First-principles data

Task: estimate the RPBE-D3//r2SCAN+rVV10 result for TaCl₅ adsorbed on non-crystalline SiO₂ after drying, with strained, exposed Si atoms and 1.4 free OH per square nanometre (coverage 0.69 per nm², reacted: its Ta on 1 O, 1 of its Cl on 1 Si, inserted into a surface bond, and in the surface 1 Si-O bond opened) (remark: the same calculation in r2SCAN+rVV10 missed its lab check; one small patch, and a learned potential made the glass; the surface is metastable, as it has a lower form; other products may be lower).
Answer: reactive chemisorption energy, gas-phase reference (negative = exothermic) -1.76 eV

Task: estimate the HSE06-D3//r2SCAN+rVV10 result for HBr adsorbed on hydroxylated monoclinic HfO2(001), with 7.6 bridging OH per nm² (coverage 0.95 per nm², reacted: split into Br (on Hf) and H (on O), 1 Br-H bond opened) (remark: not checked against measurements; other products may be lower).
Answer: reactive chemisorption energy, gas-phase reference (negative = exothermic) -1.81 eV

Q: What does HSE06-D3//r2SCAN+rVV10 give for MoCl₅ adsorbate on a bare silicon (100) substrate, p(2×2) buckled-dimer surface (coverage 0.85 per nm², reacted: split into MoCl3 (on Si) and 2 × Cl (on Si), 2 Mo-Cl bonds opened) (remark: the same calculation in r2SCAN+rVV10 missed its lab check; other products may be lower)?
A: The reactive chemisorption energy, gas-phase reference (negative = exothermic) is -5.95 eV.

Task: estimate the r2SCAN+rVV10 result for N₂O on H-terminated Si₀.₅Ge₀.₅(100)-(2×1), with one H per dimer atom (coverage 0.82 per nm², reacted: split into N2 (unbound) and O (on Si), 1 N-O bond opened) (remark: not checked against measurements; one random arrangement of the alloy; other products may be lower).
Answer: reactive chemisorption energy, gas-phase reference (negative = exothermic) -4.11 eV